Simulation summary

Mg3TeO6 (R-3) was studied in r2SCAN+rVV10, where its G equals 78 GPa and its Young's modulus of elasticity equals 197 GPa.
Within r2SCAN+U, MnFeGaO4 (Cm, monoclinic) is found to have a maximum local magnetic moment of 4.13 μ_B, a net magnetization of 0.00 T and an energy by which FM order is favored over the best competing order of -123 meV per magnetic atom. Measurements on MnFeGaO4 (spinel, Fd-3m) find a saturation moment per atom of 0.119 μB (quenched).